Nb₂PdSe₆ (#12) by r2SCAN+rVV10 -> net spin moment 0.00 μB/atom
Zn₂In₂O₅ (#160) by HSE06 hybrid DFT -> net spin moment 0.00 μB/atom